ωB97X-D3(BJ) predicts that gaseous HfCpBr2⁻ (singlet, anion of: dibromo(cyclopentadienyl)hafnium) (remark: a ground state's spin is unsure) has a net Hirshfeld charge on the Hf atom of 0.17 e, a Hirshfeld charge of the cyclopentadienyl ligand of -0.49 e and a Hirshfeld charge q(Br) per atom of -0.34 e.